When PbHg5Cd12Se6S12 (Cm) is calculated with r2SCAN+rVV10, the density is 5.90 g/cm³, the energy above competing phases is 49 meV/atom and the cohesive energy is 2.69 eV/atom.

We ran r²SCAN on TaNb2O6 (Pbcn) and found that its density is 7.26 g/cm³, its energy above competing phases is 79 meV/atom, its cohesive energy is 6.98 eV/atom and its states at Fermi level is 0.33 per eV per atom.

We ran r2SCAN+rVV10 on NaCuSnTe2 (Pnma) and found that its density is 5.83 g/cm³ and its cohesive energy is 3.15 eV/atom.

When Sc15As8 (P-4m2) is calculated with r²SCAN, the density is 4.54 g/cm³, the energy above competing phases is 4 meV/atom, the cohesive energy is 4.77 eV/atom and the states at Fermi level is 0.51 per eV per atom.

When Nb2WO8 (Pmn2_1) is calculated with r²SCAN, the density is 5.36 g/cm³, the energy above competing phases is 7 meV/atom and the cohesive energy is 6.64 eV/atom.

When Cu21Mn3Si3O12(PO4)5 (P1) is calculated with r²SCAN, the density is 5.10 g/cm³, the energy above competing phases is 135 meV/atom and the cohesive energy is 4.76 eV/atom.

We ran r²SCAN on Rb2Hf6C3O6 (P2_1/c) and found that its density is 8.95 g/cm³, its cohesive energy is 7.02 eV/atom and its states at Fermi level is 0.148 per eV per atom.

We ran r2SCAN+rVV10 on thortveitite-type In2Ge2O7 (C2/m) and found that its density is 5.71 g/cm³, its energy above competing phases is 33 meV/atom and its cohesive energy is 4.92 eV/atom.

When PdBi3 (Ccce) (NM calculation) is calculated with r²SCAN, the density is 11.02 g/cm³, the cohesive energy is 2.85 eV/atom and the states at Fermi level is 0.446 per eV per atom.

When K2Zn3Se4 (P-4m2) is calculated with r2SCAN+rVV10, the density is 4.44 g/cm³, the energy above competing phases is 100 meV/atom and the cohesive energy is 2.92 eV/atom.

We ran r²SCAN on W7Re2 (I4/mmm) and found that its density is 19.54 g/cm³, its cohesive energy is 7.84 eV/atom and its states at Fermi level is 0.649 per eV per atom.

When Li2MgGeS4 (I-4) is calculated with r²SCAN, the density is 2.37 g/cm³, the energy above competing phases is 2 meV/atom and the cohesive energy is 3.77 eV/atom.